First-principles data

With r²SCAN, we obtain for the Ba4SrZr5O15(01-12) surface (R-3m, rhombohedral) a γ_surf of 1.31 J m-2.